DFT results

LAK on r²SCAN geometries gives an O atom (neighbours Ga at 1.86 Å (which has 5 O), Ga at 1.88 Å (5 O), Zn at 1.89 Å (4 O); 2.9 Å from the defect) at an O vacancy holding one H (charge -1; as H on metal; the missing O was bonded to 1 In, 2 Ga and 1 Zn; nearest metals Zn at 1.8 Å, Ga at 2.2 Å, Ga at 2.4 Å, In at 2.5 Å and Ga at 2.9 Å) in InGaZnO₄ (amorphous) (remark: such values missed their lab check; a learned potential made the glass; it may ionize in a larger cell; metals trap two of the electrons, and in HSE06 such forms are almost never as stable as charge +1; includes a lasting rearrangement of the glass) a ¹⁷O quadrupole coupling C_Q (eQV_zz/h) of 3.70 MHz and an electric field gradient asymmetry parameter of 0.30.